DFT results

amorphous In-Ga-Zn oxide (In:Ga:Zn = 1:3:6), Zn atom (bonded to 3 O and 1 H; to 5 O without the defect; 1.67 Å from the defect) at an O vacancy holding one H (charge -1; as H on metal; the missing O was bonded to 1 Ga and 3 Zn; nearest metals Zn at 1.7 Å, Ga at 1.8 Å, Zn at 2.1 Å, Zn at 2.1 Å and Ga at 3.4 Å) by HSE06 on r²SCAN geometries (remark: such values missed their lab check; a learned potential made the glass; it may ionize in a larger cell; metals trap two of the electrons, and in HSE06 such forms are almost never as stable as charge +1) => quadrupole coupling C_Q of ⁶⁷Zn 17.3 MHz
amorphous GaZnO_x (Ga/Zn = 1/5), Zn atom (bonded to 4 O; 2.95 Å from the defect) at interstitial H (charge -1; as H on metal; nearest metals Zn at 1.6 Å, Zn at 1.7 Å, Zn at 2.5 Å, Zn at 3.0 Å and Ga at 3.0 Å) by HSE06 on r²SCAN geometries (remark: such values missed their lab check; a learned potential made the glass; usually not the lowest form at this charge; includes a lasting rearrangement of the glass) => quadrupole coupling C_Q of ⁶⁷Zn -31.3 MHz
amorphous In-Zn oxide (In:Zn = 1:2), Zn atom (bonded to 4 O; 2.76 Å from the defect) at an O vacancy (charge +2; the missing O was bonded to 4 Zn; nearest metals Zn at 2.0 Å, Zn at 2.4 Å, Zn at 2.8 Å, Zn at 2.8 Å and Zn at 3.1 Å) by r²SCAN (remark: such values missed their lab check; a learned potential made the glass; includes a lasting rearrangement of the glass) => quadrupole coupling C_Q of ⁶⁷Zn 24.7 MHz, field-gradient asymmetry η 0.58